Simulation summary

Formula; Space group; System; Functional; Remark; Result
Ga2O3 (amorphous); -; "Ga atom (neighbours O at 1.92, 1.93, 1.94, 1.96 and 2.01 Å; nearest metal Ga at 2.92 Å; 5.17 Å from the defect) at an O vacancy (charge +1; the missing O was bonded to 3 Ga; nearest metals Ga at 1.9 Å, Ga at 2.4 Å, Ga at 3.0 Å, Ga at 3.2 Å and Ga at 3.7 Å)"; HSE06 on r²SCAN geometries; "a learned potential made the glass; this form is never the stable one in HSE06"; "local s spin magnetization inside the PAW sphere 0.004 electrons; p component of the local spin magnetization in the PAW sphere 0.003 electrons; atomic d spin population ρd within the PAW radius 0.001 electrons"
clean m-HfO2(-111); -; C atom (bonded to 2 H, C and Zn, and to Hf of the surface) of intact adsorbed ZnEt2, coverage 0.76 × 10¹⁴ cm⁻²; HSE06 ΔSCF on r²SCAN+rVV10 geometries; its lab check passed, but had no case like this; C 1s core-electron binding energy (CEBE) from the adsorbate-free substrate's vacuum level on a scale anchored to one measured line 288.69 eV
an isolated pair of neutral Na and Os atoms; -; lowest electronic state found, head-on collision, by centre-of-mass energy; scalar-relativistic PBE0; not checked against measurements; "internuclear separation at closest approach for E = 300 eV 0.751 angstrom; internuclear separation at closest approach for E = 1000 eV 0.532 angstrom; internuclear separation at closest approach for E = 3000 eV 0.3661 angstrom"
an adlayer of CH3O on Mo/N-terminated β-Mo2N(001); -; 1.08 nm² cell; optB88-vdW//rev-vdW-DF2; "not checked against measurements; the surface itself rearranges; a forced packing, past saturation"; "mean formation energy per adsorbate at 12.0 per nm², referenced to CH4(g), H2O(g) and H2(g) 0.61 eV; mean formation energy per adsorbate at 13.0 per nm², referenced to CH4(g), H2O(g) and H2(g) 0.95 eV"
gaseous MnMe(CO); -; name: carbonyl(methyl)manganese; ωB97M-V//ωB97X-D3(BJ); "not checked against measurements; a structure keeps a stray imaginary mode"; "vertical IP 7.08 eV; IE_ad 6.48 eV"
amorphous mixed oxide of indium, gallium and zinc in the atomic proportions 2:3:1; -; "O atom (neighbours Ga at 1.83 Å (which has 5 O), Ga at 1.93 Å (5 O), In at 2.15 Å (5 O); 1.93 Å from the defect) at an O vacancy holding one H (charge -1; as H on metal; the missing O was bonded to 1 In and 2 Ga; nearest metals Ga at 1.6 Å, Ga at 2.2 Å, In at 2.5 Å, Ga at 2.7 Å and Ga at 3.5 Å)"; r2SCAN; "such values missed their lab check; a learned potential made the glass; it may ionize in a larger cell; metals trap two of the electrons, and in HSE06 such forms are almost never as stable as charge +1"; "C_Q(¹⁷O) 5.13 MHz; η (EFG) 0.58"
GaN (wurtzite), Be content 8.33% and Zr content 8.33% of cation sites; -; zero pressure, one Ga40Be4Zr4N48 SQS; LDA; the same calculation in r2SCAN+rVV10 missed its lab check; "ion-clamped dielectric constant perpendicular to c 6.00; ε∞ parallel to c 6.23"
indium zinc oxide (amorphous, 1 In per 1 Zn); -; Zn atom (bonded to 4 O at 1.92 to 2.16 Å), melt-quench model no. 4, without defects; LAK on r²SCAN geometries; "such values missed their lab check; a learned potential made the glass"; ⁶⁷Zn C_Q 26.9 MHz
the reaction SiBr3* → SiBr2* + Br* on Si-terminated TaSi2(10-12); -; -; RPBE//rev-vdW-DF2; -; Ea from the adsorbed reactant 0.17 eV
O vacancy next to 2 substitutional N on 2 neighboring O sites, near the interface of amorphous HfO2 on amorphous In2O3; -; 0.6 Å into the a-In2O3 from interface 1; HISS; "one site in one model; one charge is only metastable; the glass itself may hold the carrier; the same calculation in HSE06 missed its lab check"; ε(-1/-2) − E_VBM, a-In2O3 3.53 eV
the reaction Ir(cod)(Cp)* → Ir(Cp)* + cod* on Ir(211); -; cod: 1,5-cyclooctadiene; rev-vdW-DF2; "this method missed its lab check; a lower path, on which other bonds change too, may exist; only an estimate, as no saddle converged"; "Ea from the adsorbed reactant 3.97 eV; apparent activation energy relative to the gas-phase reactant 1.78 eV"
amorphous Al2O3 layer between W(110) electrodes; -; at interface 2; HSE06; "one small model of the interface; this method failed its lab check"; ΦBn = EC(oxide) − EF(metal) 1.46 eV
isolated system of two neutral cesium atoms; -; lowest electronic state found, relative to the separated-atom limit; scalar-relativistic CCSD(T); not checked against measurements; interaction energy at a separation of 4 Å -0.229 eV
Al6 on S-deficient monolayer MoS2 (freestanding, one S vacancy per 16 top S sites); -; most favorable lying-down configuration; r²SCAN+rVV10; the flat form isn't level; "d_min(Al-Al) in the cluster 2.53 angstrom; shortest bond length to surface S 2.40 angstrom; μ_spin(cluster), Hirshfeld 0.0 μB; cluster–substrate binding energy excluding the relaxation of the detached cluster (positive = bound) 5.47 eV"
germanium (Ge); Fd-3m; (111) cleavage with H occupying interstitial sites on the fracture plane, H coverage of the plane 14.31 atoms nm⁻² or 2 per primitive 1×1 cell, no net cell charge, cleavage through a 2.46 Å interlayer gap; r²SCAN+rVV10 on r²SCAN geometries; "not checked against measurements; the guests by themselves already part the crystal"; "rigid ΔW_sep per H atom (doped minus pure crystal) -1.14 eV; ideal cleavage strength (rigid separation, estimated at the opening where the r2SCAN stress peaks) 0.47 GPa; relative change in peak traction compared with the pure crystal, estimated at the r2SCAN peak opening -97.3 %"
breakdown of CC(O)CHC(C)O* into CHC(C)O* and CCO* on an Rh(211) surface carrying a preadsorbed O layer of 5.6 atoms per nm²; -; simulation cell of 1.07 nm² in the surface plane; optB88-vdW//rev-vdW-DF2; "not checked against measurements; the layer rearranges into a higher form than its reference, and a lower one may exist; the search may have missed a lower arrangement of the layer"; ΔE of reaction with adsorbates at infinite separation -0.22 eV
Ru; Fm-3m; Os on Ru's site at the coherent twin boundary on (111); RPBE on r²SCAN geometries; not checked against measurements; segregation energy at the site closest to the fault plane (negative = bound) -0.023 eV
InGaZnO4 (amorphous); -; "O atom (bonded to 2 In, 1 Ga and 1 Zn; 2.45 Å from the defect) at an O vacancy holding one H (charge -1; as H on metal; the missing O was bonded to 2 In, 1 Ga and 1 Zn; nearest metals In at 2.1 Å, Ga at 2.1 Å, Zn at 2.2 Å, In at 2.3 Å and Zn at 3.3 Å)"; r2SCAN; "not checked against measurements; a learned potential made the glass; it may ionize in a larger cell; metals trap two of the electrons, and in HSE06 such forms are almost never as stable as charge +1; without the cell's charged background, about 0.2 eV higher per unit of positive charge; with the core hole its sign may differ"; "O 1s binding energy shift without final-state effects, relative to the O average in the defect-free film 0.20 eV; defect-induced initial-state shift in the O 1s binding energy of the same atom -0.11 eV"
wurtzite GaN; P63mc; Sb on N's site, charge +2, spin 1, about C1 symmetry, nucleus: Sb with 4 Ga at 2.44 to 2.55 Å, part of the defect and with the most spin; DD-PBE0 on HSE06 geometries; "the ground state is unsure; the isotropic part lacks core polarization"; "¹²¹Sb Fermi contact hyperfine constant -87.4 MHz; ¹²¹Sb dipolar hyperfine coupling T (A∥ = a_iso + 2T) -206 MHz"
WSi2; -; step along [1-10] on the (110) surface, C11b structure, unreconstructed, one layer high, from the vicinal (1 1 -1) surface with terraces 7.8 Å wide, lowest-energy edge termination in PBEsol at midway chemical potentials, whose least coordinated atom is Si with 5 neighbours, with 1 more Si atom per period than the crystal and its terraces would have, for the Si atom with 9 neighbours within 3.13 Å; PBEsol; -; "displacement u⊥ from the bulk lattice site (normal to the vicinal plane, positive outwards) 0.22 angstrom; average bond length change relative to bulk 1.3 %"
OH⁻-mediated Si–N bond breaking in the Si(NH2)F2-NHSiH3 cluster model of silicon nitride in water; -; microsolvated by 3 extra waters, 1 mol/L etchant, associative route, not the most favorable path found; ωB97M-V/C-PCM//B3LYP-D4; "this method missed its lab check; ωB97M-V's Si-N barriers are far below those from measured etch rates"; ΔG‡(25 °C, largest rise from reactants or any earlier minimum) 53.1 kJ/mol
wurtzite AlN with Zn on 8.33% of the cation sites and Hf on 8.33% of the cation sites; -; (0001) film at +3% biaxial strain, one quasi-random Al40Zn4Hf4N48 cell, single domain; r2SCAN; the same calculation in r2SCAN+rVV10 missed its lab check; effective d33 of a film clamped by its substrate, along the film normal 10.12 pm/V
the reactant complex of the gas-phase reaction CH3CH2SH + Si(O)(OSiH3)2 → Si(OH)(OSiH3)2(SCH2CH3); -; "singlet; second reactant: a molecular model of a silanone, which is an Si=O; surface modeled: silica"; r²SCAN-D4//ωB97X-D3(BJ); not checked against measurements; H_rel (298 K, separated reactants as zero) -91.9 kJ/mol
polar Pca2₁ phase of ZrO2 with 6.25 cat.% Sb and compensating vacancies on 1.56% of O sites; -; zero pressure, one Zr30Sb2O63 SQS; HSE06; not checked against measurements; "a-axis lattice parameter 5.296 angstrom; b lattice parameter 5.068 angstrom; lattice constant c 5.102 angstrom"
hydrogenated amorphous silicon nitride (SiN:H) with 20% H (modelled as Si44N62H26); -; reaction Si-N + H2 → Si-H + H-N of one molecule with one Si-N bond, at one 1.88 Å bond picked for a low transition state, with the attacked Si bonded to 4 N, and the leaving N to 3 Si at angles of 119° and 129° to the bond; r²SCAN on r²SCAN+rVV10 geometries; "barely checked against measurements; the glass is a bond-switching model; probably about 0.2 eV too low, to judge by coupled cluster on molecules; counted from a lower form of the glass"; reaction barrier measured from the free molecule and the empty glass 1.38 eV
amorphous In-Ga-Zn oxide (In:Ga:Zn = 1:2:1); -; "Zn atom (bonded to 4 O; to 5 O without the defect; 3.59 Å from the defect) at an O vacancy holding one H (charge -1; as H on metal; the missing O was bonded to 1 In and 2 Ga; nearest metals Ga at 1.9 Å, In at 2.5 Å, Ga at 2.7 Å, In at 3.0 Å and In at 3.6 Å)"; HSE06 on r²SCAN geometries; "such values missed their lab check; a learned potential made the glass; metals trap two of the electrons, and in HSE06 such forms are almost never as stable as charge +1; includes a lasting rearrangement of the glass"; ⁶⁷Zn C_Q 36.8 MHz
gas-phase reaction BiCl2(SMe) → BiCl2 + SMe; -; -; PBE0-D3(BJ); not checked against measurements; "bond dissociation enthalpy at 298 K 215.9 kJ/mol; ΔrS(298 K, 1 bar) 164 J/(mol K)"
amorphous mixed oxide of indium, gallium and zinc in the atomic proportions 3:1:2; -; "O atom (bonded to 1 In, 1 Ga and 2 Zn; 2.79 Å from the defect) at an O vacancy (charge +2; the missing O was bonded to 1 In and 3 Zn; nearest metals Zn at 2.2 Å, In at 2.3 Å, Zn at 2.5 Å, Zn at 2.5 Å and Zn at 3.4 Å)"; r2SCAN; "such values missed their lab check; a learned potential made the glass"; "C_Q(¹⁷O) 2.34 MHz; η (EFG) 0.55"
elemental silicon (Si); Fd-3m; Si knock-on, single 20.6 eV recoil along [0.72 1 0.27] in a 144-atom cell at 0 K, 4-fold Si coordination, launched 24° from the vector to a bonded neighbour, initial line of flight passing 1.0 Å from the Si atom 2.1 Å ahead; r²SCAN molecular dynamics; -; "excess potential energy over the defect-free crystal at t = 3.82 fs 1.75 eV; excess potential energy over the defect-free crystal at t = 4.81 fs 2.87 eV; excess potential energy over the defect-free crystal at t = 8.03 fs 7.53 eV; excess potential energy over the defect-free crystal at t = 12.13 fs 8.03 eV; excess potential energy over the defect-free crystal at t = 16.86 fs 5.27 eV; excess potential energy over the defect-free crystal at t = 24.34 fs 6.96 eV"
reaction Al(CH3CH(CH2)CH3)(N(CH3)2)* → Al(N(CH3)2)* + CH3CH(CH2)CH3* on Al-terminated γ-TiAl(110); -; -; r²SCAN+rVV10//rev-vdW-DF2; "this method puts whole depositions too far uphill; the slab's lower magnetic state isn't used"; ΔE of reaction with adsorbates at infinite separation 0.97 eV
elemental tantalum (Ta); Im-3m; freestanding 2.98 nm (100) film, 18-monolayer film, J ∥ [011], 300 K; PBEsol + non-self-consistent spin-orbit coupling on rescaled r²SCAN geometries; not checked against measurements; "ballistic conductance per unit width G/W 49.9 G₀/nm; ballistic conductance per unit area 1.31 ×10¹⁵ S/m²; ballistic conductance per unit area relative to bulk 0.725; conductivity ratio σ/σ_bulk assuming equal, constant relaxation times 0.633"
AlIr; Pm-3m; substitutional ruthenium on the iridium site; PBEsol; not checked against measurements; "formation energy relative to the most stable Ru site in the extreme Ir-rich limit, where a native defect has zero formation energy 0.00 eV; formation energy relative to the most stable Ru site in the extreme Al-rich limit, where a native defect has zero formation energy 0.00 eV; defect formation energy relative to the lowest-energy Ru site, with chemical potentials halfway between their extremes 0.00 eV"